crystal & space group & theory & result \\
\hline
PtCr2O8 & C2/m & r²SCAN+rVV10 & elastic modulus c$_{46}$ -23.9 GPa \\
Ba2Si & Pnma & r2SCAN & elastic modulus c$_{11}$ 33.7 GPa; elastic modulus c$_{12}$ 15.1 GPa; elastic modulus c$_{13}$ 18.6 GPa; elastic modulus c$_{22}$ 41.5 GPa; elastic modulus c$_{23}$ 16.4 GPa; elastic modulus c$_{33}$ 43.9 GPa \\
Sc$_5$Pd$_4$Zn & No. 123 & r2SCAN & elastic modulus c$_{11}$ 156 GPa; elastic modulus c$_{12}$ 87.1 GPa; elastic modulus c$_{13}$ 97.8 GPa; elastic modulus c$_{33}$ 125 GPa; elastic modulus c$_{44}$ 44.0 GPa; elastic modulus c$_{66}$ 51.2 GPa \\
La2Ni2GeP & P-6m2 & r2SCAN & elastic modulus c$_{11}$ 162 GPa; elastic modulus c$_{12}$ 93.8 GPa; elastic modulus c$_{13}$ 66.3 GPa; elastic modulus c$_{33}$ 151 GPa; elastic modulus c$_{44}$ 45.7 GPa \\